DFT results

According to r2SCAN meta-GGA, LaNi3Cu2 [P6/mmm] (remark: doubtful: the average over energy may be far from the value at the Fermi level itself, and can even change the other way) has an average DOS within approximately ±0.4 eV of the Fermi level of 0.639 states/eV per atom.
At the DFT-LDA level, Sn₄AuAgCa₆ [I4/mmm] shows an average DOS within approximately ±0.4 eV of the Fermi level of 0.454 states/eV per atom.
At the DFT (PBEsol) level, BaGa₂SiIn [Fmm2] shows an average DOS within approximately ±0.4 eV of the Fermi level of 0.262 states/eV per atom and a mixing enthalpy with respect to I4mm BaGa₃In and I4mm BaSi₃In of -15.24 meV/atom.
At the rev-vdW-DF2 level, ordered Ta₀.₂₅Nb₀.₇₅Se₂ [R-3m] shows an average DOS within approximately ±0.4 eV of the Fermi level of 0.542 states/eV per atom.
According to DFT (PBEsol), ReTi₂V₉ [Cmmm] (+3% biaxial strain in the (010) plane, other dimensions held) has an average DOS within approximately ±0.4 eV of the Fermi level of 1.544 states/eV per atom, an elastic strain energy of 29.87 meV/atom and a mean in-plane stress (negative in compression) of 10.73 GPa.
At the HSE06 hybrid DFT level, DyPtBi [F-43m] shows an average DOS within approximately ±0.4 eV of the Fermi level of 1.328 states/eV per atom, a spin polarization around the Fermi energy of -97.82 % and a largest local spin magnetic moment μ_spin of 4.996 μB.
According to r²SCAN+D3(BJ), Nb3MoS8 [R3m] has an average DOS within approximately ±0.4 eV of the Fermi level of 0.593 states/eV per atom and a Γ-point frequency of the computational cell's topmost phonon branch of 399.9 cm^-1.
According to BEEF-vdW, Ag₂PdY₃ [P4/mmm] has an average DOS within approximately ±0.4 eV of the Fermi level of 0.816 states/eV per atom.